First-principles data

CuCd₆ in R3̄ | r2SCAN meta-GGA | bulk modulus B: 52 GPa
MgCaPH in R3̄m | MACE-MPA-0+D3(BJ) (machine-learned potential) | bulk modulus B: 53 GPa
Cd3MgS2Te2 in Pmm2 | r2SCAN meta-GGA | bulk modulus B: 49 GPa
RuTi₂Si₂ in P4/mbm | PET-OMAD-S (machine-learned potential) | bulk modulus B: 167 GPa
PbSn₃Ru₂ in Fmm2 | GGA-PBEsol | bulk modulus B: 127 GPa
MgWMn2B4 in Pmmm, on the lattice of MgCrMn2B4 | GGA-PBEsol | bulk modulus B: 273 GPa
Al₃CoPt₂Hf₃ in P6̄2m | SevenNet-l3i5 (machine-learned potential) | bulk modulus B: 151 GPa
NbNaS₂ in P6̄m2 | PET-OMat-S (machine-learned potential) | bulk modulus B: 78 GPa
WHf₃N₆ in Cmc2₁ | PET-OMAD-S (machine-learned potential) | bulk modulus B: 194 GPa
KNiCl₃ (potassium trichloronickelate(II)) in Pm3̄m, with the lattice vectors of KHgCl₃ | SevenNet-l3i5 (machine-learned potential) | bulk modulus B: 16 GPa
Zn₂MgSeTe₂ in P3m1 | GGA-PBEsol | bulk modulus B: 48 GPa
Zn₄Mg₃Te₇ in Cm, with the lattice vectors of Cd₃Zn₄Te₇ | HSE06 hybrid DFT | bulk modulus B: 39 GPa